{"formula": "the aqueous cleavage of the Ge-Si bond of GeH(OH)2-SiH3 (a cluster model of SiGe) by water", "case": "3 further explicit waters, in pure water, direct path with no adduct", "xc": "ωB97M-V/SMD//B3LYP-D4", "remark": "this method missed its lab check; in ωB97M-V/SMD it lies below a neighboring minimum, so is no barrier from that side", "Gibbs free energy of TS2 (2 H transfers) relative to the separated reactants at 25 °C [kJ/mol]": 156.0}
{"formula": "clean (100)-oriented TiN surface", "case": "N atom (in C6H18N3Sn; bonded to 2 C and Sn, and to Ti of the surface; one of 2 alike) of reacted Sn(NMe2)4 (split into C6H18N3Sn (on Ti) and C2H6N (on Ti)), adsorbed at an areal density of 0.86/nm²", "xc": "r2SCAN+rVV10", "remark": "other products may be lower", "minimum N–C bond length [Å]": 1.46, "max. N-C bond distance [Å]": 1.47, "N-Sn bond distance [Å]": 2.27, "nitrogen–titanium bond distance to the surface [Å]": 2.25, "height relative to the topmost heavy atom of the surface before adsorption [Å]": 2.2}
{"formula": "Be-doped wurtzite ZnO with Be on 16.7% of cation sites", "case": "zero stress, one Zn40Be8O48 special quasirandom structure (SQS)", "xc": "r2SCAN+rVV10", "average effective coordination number of Zn": 4.0, "d_mean(Zn), bond length [Å]": 1.962, "average effective coordination number of Be": 3.9, "d_mean(Be), bond length [Å]": 1.685, "average effective coordination number of O": 3.6, "d_mean(O), bond length [Å]": 1.879}
{"formula": "a-GaZnO (Ga:Zn = 2:1)", "case": "Ga atom (with a share of the trapped electrons; neighbours O at 1.88, 1.90 and 1.99 Å; nearest metal Ga at 2.40 Å; 3.27 Å from the defect) at an O vacancy holding one H (charge -1; as H on metal; the missing O was bonded to 3 Ga; nearest metals Ga at 1.9 Å, Ga at 1.9 Å, Ga at 2.3 Å, Zn at 3.2 Å and Ga at 3.3 Å)", "xc": "r2SCAN", "remark": "a learned potential made the glass; metals trap two of the electrons, and in HSE06 such forms are almost never as stable as charge +1", "sphere-projected s population difference for the same atom (defective minus defect-free)": 0.12}
{"formula": "amorphous Al2O3 bearing 7.2 fluorine atoms per square nanometer", "case": "surface Al atom (bonded to 3 O and F, and to Cl of the adsorbate; 3.0 Å below the adsorbate-free surface's top heavy atom) beside intact adsorbed TiCl4, adsorbed at an areal density of 0.90/nm²", "xc": "r2SCAN+rVV10", "remark": "one small patch, and a learned potential made the glass; the surface is metastable, as it has a lower form; partly dissociated, with a bond stretched by over 18%; a bond of the surface opens", "minimum Al–O bond length [Å]": 1.76, "max. Al-O bond distance [Å]": 1.84, "Al-F bond distance [Å]": 1.90, "aluminum–chlorine bond distance to the adsorbate [Å]": 2.30}
{"formula": "SiBr4(ads) → SiBr3(ads) + Br(ads) on Si-terminated NbSi2(10-12)", "xc": "rev-vdW-DF2", "remark": "not checked against measurements", "energy of reaction with all species adsorbed separately [eV]": -1.55}
{"formula": "Pca2_1 ZrO2:Ge with 6.25% Ge on the cation sublattice and 1.56% uncompensated O vacancies on the O sublattice", "case": "zero stress, one Zr30Ge2O63 special quasirandom structure (SQS)", "xc": "HSE06", "remark": "not checked against measurements", "calculated band gap (counting any defect levels) [eV]": 3.76}
{"formula": "an interstitial N2 molecule in amorphous In-Ga-Zn oxide (In:Ga:Zn = 1:2:1)", "case": "at a site beside a void where it rests at charge 0 as an N2 molecule, with N bonded to no metal, and N bonded to no metal, Fermi level at the conduction band minimum, against N2 gas", "xc": "HISS", "remark": "a learned potential made the glass; not checked against measurements; without dispersion; one site in one model", "energy required to form the defect in charge state 0 [eV]": 0.92}
{"formula": "densified amorphous SiO2 network", "case": "one Ne atom, at the migration bottleneck of one glass model, inside a ring with 8 Si and 8 O members, centred 2 Å from the nearest atom before gas insertion, tightest contact 2.31 Å from guest Ne to host O", "xc": "r2SCAN+rVV10", "remark": "not checked against measurements; the glass is a bond-switching model", "E_a for permeation (highest transition state on the easiest route through the glass vs. the free gas) [eV]": 0.48, "diffusion energy barrier ΔE_diff (top of the easiest pathway through the glass, with the lowest-energy site as zero) [eV]": 0.66, "ZPE correction to the activation energy of permeation [eV]": 0.03}
{"formula": "silicon", "case": "sulfur at a substitutional site, charge-state-specific ground-state geometry", "xc": "r2SCAN", "isotropic elastic dipole in charge state 0 (positive for lattice expansion) [eV]": -0.7}
{"formula": "a-HfO2 slab with 6.7 surface OH per nm²", "case": "reaction O-H* + HfCl4 → O-HfCl3* + HCl at a full inhibitor layer of benzenethiol (bound by PhSH + OH* → C6H5S* + H2O; 4.2 per nm²), surface cell area 1.19 nm²", "xc": "r2SCAN+rVV10", "remark": "not checked against measurements; one patch of a glass that a learned potential made; other bonds change too", "overall reaction energy, separated reactants to separated products [eV]": 0.53}
{"formula": "clean Rh(111) surface", "case": "surface Rh atom (bonded to 9 Rh, and to Cl of the adsorbate; 0.1 Å above the adsorbate-free surface's top heavy atom; one of 7 alike) beside the adsorbed product of the step MoCl5 → MoCl4* + Cl*, adsorbed at an areal density of 1.01/nm²", "xc": "r2SCAN ΔSCF on r2SCAN+rVV10 geometries", "remark": "its lab check passed, but had no case like this; the product may have lower forms", "Rh 3d5/2 BE (vs. E_F, one-point calibration to experiment) [eV]": 306.86, "rhodium 3d5/2 core-electron binding energy shift (ΔCEBE) from the same level in the substrate [eV]": -0.36, "ΔBE_initial(Rh 3d5/2) vs. substrate peak [eV]": -0.42, "final-state (screening) contribution to the Rh 3d5/2 binding energy shift from the substrate line [eV]": 0.06}
{"formula": "glassy AlOF", "case": "reaction Al(CO)* + CO(g) → Al(CO)2* at a top Al atom (originally bonded to 4 F and 2 O), reconstructed surface, 1.39 nm² cell", "xc": "r2SCAN+rVV10", "remark": "not checked against measurements; a state may be metastable; one site of one small amorphous model", "ΔE_rxn for the ligand-uptake step [eV]": 0.86}
{"formula": "wet-etch step in which aqueous HF cleaves the Ge-H bond of SiGe (modeled as the cluster GeH(SiH3)(OH)-H)", "case": "3 additional explicit water molecules, 1 M etchant, associative mechanism", "xc": "ωB97M-V/SMD//B3LYP-D4", "remark": "this method missed its lab check", "electronic energy of the reactant complex relative to the isolated reactants [kJ/mol]": -31.2, "TS1 electronic energy relative to infinitely separated reactants (Ge-F bond forming, 4 H transfers) [kJ/mol]": 12.9, "E_elec rel. to isolated reactants (INT, adduct) [kJ/mol]": -48.6, "electronic energy of the second transition state relative to the separated reactants (Ge-H breaks and 4 H transfers) [kJ/mol]": 83.6, "electronic energy of the product complex relative to the isolated reactants [kJ/mol]": -39.2}
{"formula": "junction of two C40-phase VSi2(0001) electrodes separated by a layer of F with an areal density of 7 atoms nm⁻²", "case": "from bottom to top, no twist between close-packed directions", "xc": "r2SCAN", "remark": "an idealized interface; a lower structure may exist", "net Bader charge of the F normalized to interface area [e/nm²]": -5.7}
{"formula": "RuAl", "sg": "Pm-3m", "case": "step along [1-10] on the (110) surface, unreconstructed, one layer high, from the vicinal (5 5 -1) surface with terraces 14.9 Å wide, lowest-energy edge termination in PBEsol at midway chemical potentials, whose least coordinated atom is Al with 7 neighbours, with 0.5 more Al atoms per period than the crystal and its terraces would have, for the Ru atom with 11 neighbours within 3.09 Å", "xc": "PBEsol", "displacement u_⊥ from the bulk lattice site (normal to the vicinal plane, positive outwards) [Å]": 0.05, "average bond length change relative to bulk [%]": 0.4, "mean energy of the filled d states (E_F set to zero) [eV]": -1.91}
{"formula": "TiSi2(001) (Strukturbericht C54, clean surface)", "case": "surface Si atom (bonded to Si and 4 Ti, and to Hf of the adsorbate; 0.2 Å below the adsorbate-free surface's top heavy atom; one of 2 alike) beside intact adsorbed HfCl4, adsorbed at an areal density of 0.64/nm²", "xc": "r2SCAN on r2SCAN+rVV10 geometries", "remark": "the thin slab distorts; the surface is metastable, as it has a lower form; partly dissociated, with a bond stretched by over 18%", "initial-state Bader charge of Si (no core hole) [e]": -0.69, "q_Bader(Si) with the core hole (hole charge included) [e]": -1.23, "full span of initial-state Si 2p3/2 XPS shifts within the set of like atoms (highest − lowest) [eV]": 0.20}
{"formula": "hydrogenated amorphous silicon carbide (a-SiC:H, 42 at.% H, Si40C44H60 cell)", "case": "reaction Si-H + NH3 → Si-NH2 + H2 of one molecule with one Si-H bond, single site chosen for low TS energy, bond length: 1.49 Å, attacked Si coordination: 1 H + 3 C, leaving H coordination: 1 Si", "xc": "rev-vdW-DF2 on r2SCAN+rVV10 geometries", "remark": "not checked against measurements; the glass is a bond-switching model", "ΔE(free molecule + empty glass → pre-reaction complex) [eV]": -0.30}
{"formula": "elementary step *COOH → *CO2 + *H on the Ni/Si-terminated (010) facet of NiSi in the cell setting with b < a < c", "xc": "harmonic transition-state theory on RPBE//rev-vdW-DF2", "lg(k_fwd/s⁻¹) at 200 °C": 8.6, "lg(k_fwd/s⁻¹) at 300 °C": 9.3, "lg(k_fwd/s⁻¹) at 400 °C": 9.9, "lg(k_rev/s⁻¹) at 300 °C, site-normalised, unit coverages": 3.0}
{"formula": "Si(001)-supported HfO2/SiO2 containing Al dopants", "case": "model's 8 O atoms bonded to four Hf in the amorphous HfO2 in a stack", "xc": "PBEsol on HSE06 geometries", "remark": "atoms' shifts narrowly missed their lab check; one small model of the interface; includes this model's interface dipole", "mean initial-state O 1s binding energy relative to its average within the amorphous SiO2 film on the top face of the channel [eV]": 0.56, "min. initial-state O 1s CLS w.r.t. the average BE within a-SiO2 on the upper channel face [eV]": 0.25, "maximum initial-state O 1s core-level shift relative to the mean line inside the amorphous SiO2 on the upper face of the channel [eV]": 0.68}
{"formula": "copper atom replacing zirconium in a free-standing 1T-ZrS2 monolayer", "xc": "dielectric-dependent range-separated hybrid r2SCAN", "remark": "a further charge may be stable", "highest stable charge state [e]": 2, "smallest stable q (signed) [e]": -2}
{"formula": "V_O + S near the interface of a-SiO2 on a-InGaZnO4 (model 2)", "case": "a-InGaZnO4 side of interface 1, d = 1.2 Å", "xc": "TASK", "remark": "one site in one model; one charge is only metastable; the glass itself may hold the carrier; includes a wider rearrangement of the stack; the same calculation in HSE06 missed its lab check", "Fermi level above the amorphous InGaZnO4 VBM at which charge states +1 and 0 have equal formation energy [eV]": -0.69}
{"formula": "CH3CHCH* → CH2CHCH* + H* on Al/Co-terminated CoAl(110)", "xc": "RPBE//rev-vdW-DF2", "remark": "may include the slab's own magnetism", "forward activation barrier from the adsorbed reactant [eV]": 1.00}
{"formula": "first transition state in the aqueous cleavage of the In-P bond of InCl2(H2O)-PH2 (a cluster model of InP) by acid hydrolysis with H3O⁺", "case": "3 further explicit waters, etchant at 1 mol/L, hydrolysis; at this point: H transfer", "xc": "ωB97M-V/SMD//B3LYP-D4", "Wiberg bond order (WBO) of the indium–phosphorus bond to the leaving group": 0.75, "IAO atomic charge at the In centre [e]": 1.18, "q_IAO(leaving P) [e]": 0.01}
{"formula": "CH2CCH2* + O* -> CH2CCH* + OH* on Mo (111)", "xc": "RPBE//rev-vdW-DF2", "reaction barrier referenced to the separately adsorbed reactants [eV]": 0.89}
{"formula": "gas-phase dissociative ionization e⁻ + Sn(tBu)(NMe2)3 → Sn(tBu)(NMe2)2 + NMe2⁺ + 2 e⁻", "xc": "ωB97M-V//ωB97X-D3(BJ)", "remark": "not checked against measurements; a ground state's spin is unsure; the ion is taken intact, though it has a lower isomer", "thermochemical threshold E_th(0 K) [eV]": 11.31}
{"formula": "an isolated pair of neutral O and Pd atoms", "case": "lowest electronic state found", "xc": "scalar-relativistic r2SCAN", "HOMO energy at 0.2 Å [eV]": -5.74, "HOMO energy at 0.25 Å [eV]": -5.14, "HOMO energy at 0.3 Å [eV]": -4.52, "HOMO energy at 0.35 Å [eV]": -4.72, "HOMO energy at 0.4 Å [eV]": -4.79, "HOMO energy at 0.45 Å [eV]": -4.62}
{"formula": "hydrogen-terminated germanium (100)-(2×1) with one hydrogen atom at each end of every dimer", "case": "band of the antisymmetric Hf-N stretch of N bonded to two C and Hf (mixed with the rock of CH3 bonded to N; one mode per cell) at the reacting site after the step Ge-H* + Hf(NEtMe)4 → Ge-Hf(NEtMe)3* + HNEtMe, 1.3 nm² surface cell", "xc": "r2SCAN+rVV10", "remark": "not checked against measurements; this method's intensities are noisy on Si and Ge, and weak ones by twofold or more; the product may have lower forms", "surface-normal component of the infrared intensity per cell [km/mol]": 0.1}
{"formula": "an extra Li atom in amorphous SiO2 of low density", "case": "charge +1, mean over cells", "xc": "r2SCAN", "remark": "the glass is a bond-switching model", "Bader charge on the lithium (Li) atom at the migration transition state [e]": 0.93, "total magnetization at the diffusion saddle point [μ_B]": 0, "minimum Li–neighbour separation at the saddle point of the migration path [Å]": 1.99, "saddle-point strain energy of the amorphous network during migration [eV]": 0.64}
{"formula": "the transition state of the gas-phase silylation Rh(CH2CHCH2)3 + SiHCl3 → Rh(CH2CHCH2)2(SiCl3) + CH3CHCH2", "case": "singlet path", "xc": "ωB97X-D3(BJ)", "length of the breaking Rh–C bond [Å]": 2.23, "order of the breaking rhodium-carbon bond from Mayer analysis": 0.70, "length of the breaking H–Si bond [Å]": 1.99, "order of the breaking hydrogen-silicon bond from Mayer analysis": 0.26, "length of the developing rhodium–silicon bond [Å]": 2.29, "MBO(Rh···Si) for the bond being formed": 0.82}
{"formula": "the gas-phase dissociation HfF2Cl → HfFCl + F", "xc": "r2SCAN-D4//ωB97X-D3(BJ)", "remark": "not checked against measurements", "bond dissociation energy at 0 K [eV]": 7.02}
{"formula": "orthorhombic (Pca2_1) Hf0.5Zr0.5O2(001) ferroelectric capacitor with W(110) electrodes at zero bias", "case": "8 cation planes, ordered cation sublattice, film's in-plane lattice imposed on bcc W, abrupt monodomain model, P taken from the cubic fluorite reference, top-interface O excess of 1/2 per topmost cation", "xc": "LDA on r2SCAN+rVV10 geometries", "remark": "not checked against measurements", "polarisation-induced change in mean electron barrier Δφ_n (both interfaces, up state minus down state) [eV]": -0.28, "energy of the up-polarized state relative to the down-polarized state [J/m²]": -0.12}